diamond (C), substitutional tungsten, charge +1, spin 1/2, about D2d symmetry, nucleus: W with 12 C at 1.86 to 2.60 Å, part of the defect and with the most spin by HSE06 (remark: transition-metal guests' couplings missed their lab check; the orbital term is left out, and may be large; the isotropic part lacks core polarization; in a test radical the isotropic part was over 25% off the all-electron value) -> anisotropic ¹⁸³W hyperfine coupling constant b (A∥ = a + 2b) -28.1 MHz
HfZrO4 (Pc), defect pair of tungsten substituting for hafnium and a zirconium vacancy, polar orthorhombic phase, Hf and Zr in alternate (001) planes, charge -1, spin 1/2, about C1 symmetry, nucleus: W with 7 O at 1.82 to 2.38 Å, part of the defect, 4.86 Å from the atom with the most spin by HSE06 (remark: transition-metal guests' couplings missed their lab check; this charge is never the stable one; the isotropic part lacks core polarization; in a test radical the isotropic part was over 25% off the all-electron value) -> anisotropic ¹⁸³W hyperfine coupling constant b (A∥ = a + 2b) 0.03 MHz
α-Al2O3, tungsten interstitial, charge +2, spin 1, about S6 symmetry, nucleus: W with 6 O at 2.08 Å and 2 Al at 2.31 Å, part of the defect and with the most spin by PBEsol on HSE06 geometries (remark: transition-metal guests' couplings missed their lab check; the orbital term is left out, and may be large; the isotropic part lacks core polarization) -> anisotropic ¹⁸³W hyperfine coupling constant b (A∥ = a + 2b) -10.9 MHz
ferroelectric orthorhombic HfO2, tungsten substituting for hafnium, charge -1, spin 3/2, about C1 symmetry, nucleus: W with 6 O at 2.07 to 2.23 Å, part of the defect and with the most spin by PBEsol on HSE06 geometries (remark: transition-metal guests' couplings missed their lab check; the electron may be partly the host's own; the orbital term is left out, and may be large; the isotropic part lacks core polarization) -> anisotropic ¹⁸³W hyperfine coupling constant b (A∥ = a + 2b) -3.27 MHz